When the vacancy-H pair (V<sub>Mg</sub>–H<sub>i</sub>) in magnesium oxide (MgO) (in its lowest form at each charge) is calculated with DD-r2SCAN (remark: not checked against measurements), the relaxation volume (charge 0) is 2.2 Å³.
When the gas-phase dissociation In(MeCp)Me⁺ → InMe + MeCp⁺ is calculated with ωB97M-V//ωB97X-D3(BJ) (remark: not checked against measurements; a ground state's spin is unsure), the dissociation energy at 0 K is 3.40 eV.
We ran HSE06 on r2SCAN+rVV10 geometries on non-polar orthorhombic (Pbcn) HfO2 with Al on 6.25% of the cation sites, Si on 3.12% of the cation sites and compensating vacancies on 1.56% of the O sites (stress-free, one quasi-random Hf29Al2SiO63 cell) (remark: not checked against measurements) and found that its highest filled level relative to the polar Pca21 phase's (aligned at the anions) is -0.15 eV and its lowest empty level relative to the polar Pca21 phase's (aligned at the anions) is -0.11 eV.
When one CO2 molecule in regular-density glassy SiO<sub>2</sub> (structure created by bond switching) (at one cell's bottleneck, in a ring of 8 Si and 8 O atoms, centred 2.11 Å from the nearest atom of the undisturbed glass, closest contact C to O 2.44 Å) is calculated with PBE0-D3(BJ) on r2SCAN+rVV10 geometries (remark: not checked against measurements; the glass is a bond-switching model), the barrier to permeation (highest point of the easiest path through the glass, relative to the free gas) is 0.88 eV and the barrier to diffusion (highest point of the easiest path through the glass, relative to the lowest site) is 1.29 eV.
We ran transition-state theory on HSE06-D3(BJ)//r2SCAN+rVV10 on the reaction O-H* + HfCl4 → O-HfCl3* + HCl at a full inhibitor layer of trimethoxy(phenyl)silane (bound by SiPh(OMe)3 + H* → SiC8H11O2* + CH4O; 2.5 per nm²), less one molecule per cell, on amorphous HfO<sub>2</sub> with 6.7×10¹⁴ OH/cm² (1.19 nm² cell, gas at 10 Pa) (remark: not checked against measurements; one patch of a glass that a learned potential made; the reference layer relaxed to a lower form; with estimated vibrations) and found that its log10 of the net rate per site in s⁻¹, ignoring competing reactions (150 °C) is -7.8, its log10 of the net rate per site in s⁻¹, ignoring competing reactions (250 °C) is -3.8 and its log10 of the net rate per site in s⁻¹, ignoring competing reactions (350 °C) is -1.1.
We ran HSE06 on r2SCAN geometries on an In atom (neighbours O at 2.07, 2.13, 2.15, 2.23 and 2.24 Å; nearest metal Zn at 3.03 Å; 2.29 Å from the defect) at an O vacancy (charge +1; the missing O was bonded to 3 In; nearest metals In at 1.8 Å, In at 2.3 Å, In at 3.4 Å, In at 3.6 Å and In at 3.7 Å) in a-InZnO (In:Zn = 2:1) (remark: a learned potential made the glass; it may ionize in a larger cell; this form is never the stable one in HSE06) and found that its net s spin on the atom (in its PAW sphere) is 0.026 electrons, its net p spin on the atom (in its PAW sphere) is 0.026 electrons and its net d spin on the atom (in its PAW sphere) is 0.011 electrons.
We ran PBE0-D3(BJ)//ωB97X-D3(BJ) on e + CHF<sub>2</sub>Cl → F + CHFCl+ + 2e (dissociative ionization, gas phase) and found that its thermochemical threshold energy at 0 K is 13.40 eV.
We ran optB88-vdW//rev-vdW-DF2 on surface decomposition of SiClI<sub>2</sub>* to SiI<sub>2</sub>* + Cl* on the Si termination of TiSi<sub>2</sub>(111) in the C54 phase (remark: the same calculation in rev-vdW-DF2 missed its lab check) and found that its activation barrier from the adsorbed reactant is 0.23 eV.
When the gas-phase dipolar dissociation e⁻ + ScH → Sc⁺ + H⁻ + e⁻ is calculated with CCSD(T)//ωB97X-D3(BJ) (remark: not checked against measurements; a ground state's spin is unsure), the thermochemical threshold energy at 0 K is 8.10 eV.
We ran ωB97M-V/SMD//B3LYP-D4 with no outer waters on the neutral complex [Cu(C<sub>2</sub>H<sub>6</sub>O<sub>7</sub>P<sub>2</sub>)(H<sub>2</sub>O)<sub>3</sub>] in water (square pyramidal, doublet, ligand bound by 2 phosphoryl O, protonated at alcohol O and phosphoryl O ×2; ligand, in any protonation state: 1-hydroxyethane-1,1-diphosphonate) and found that its Wiberg bond order from Cu to the ligand's phosphoryl O is 0.23, its lowest Wiberg bond order from Cu to water is 0.07 and its highest Wiberg bond order from Cu to water is 0.17.
When the Ge-H pair (Ge<sub>Ga</sub>–H<sub>i</sub>) in gallium nitride (GaN) (net spin 1 μB at charge +1 and 0 μB at charge 0, in a metastable form at charge 0) is calculated with DD-r2SCAN (remark: one charge is never the lowest (negative U); the pair isn't bound at some charges), the transition level above valence band (+1/0) is 2.75 eV and the transition level below conduction band (+1/0) is 0.94 eV.
When cyclo[CCHCHCHCH] adsorbed on the Ni-terminated (100) surface of δ-Ni<sub>2</sub>Si (lattice axes b < a < c) is calculated with rev-vdW-DF2 (remark: this method missed its lab check), the formation energy (against CH4(g) and H2(g)) is 5.41 eV.
We ran r2SCAN on r2SCAN+rVV10 geometries on a C atom (in C2H5Zn; bonded to 3 H and C) of reacted ZnEt2 (split into C2H5Zn (on Co and Si) and C2H5 (on Si)) on CoSi<sub>2</sub>(111) without adsorbates, its outer trilayer consisting of one Co plane between two Si planes (coverage 0.91 per nm²) (remark: other products may be lower) and found that its Bader charge of C (ground state) is 0.00 e, its Bader charge of C (with the core hole, counting its charge) is -1.10 e and its adsorbate's gain of Bader electrons with the core hole (which overstates the charge transfer) is 0.45.
We ran rev-vdW-DF2 on the band of the symmetric Si-H stretch of SiH2 bonded to Ge and Si (mixed with the Si-H stretch of SiH3 bonded to Si; one mode per cell) at the reacting site after the step Si2H6(g) → Si2H5* + H* (at neighbouring atoms of two dimers in one row (bare Si and bare Ge)) on clean Si(001)-2×1 (2.4 nm² cell) (remark: the product may have lower forms) and found that its mean length of the stretching bonds is 1.498 Å.
We ran rev-vdW-DF2//r2SCAN+rVV10 on the reaction Al(HCOO)2* + F* → Al vacancy + AlF(HCOO)2(g) at a top Al atom (originally bonded to 5 F) on AlF<sub>3</sub> (amorphous) (1.39 nm² cell) (remark: not checked against measurements; a state may be metastable; one site of one small amorphous model) and found that its desorption energy of the etch product is 3.60 eV.
We ran r2SCAN+rVV10 on bis(ethylcyclopentadienyl)ruthenium adsorbed on clean Co(0001) (0.84 nm² cell) (remark: a lower, reacted state exists; crowded by its periodic images) and found that its molecular adsorption energy (negative if bound) is -1.30 eV.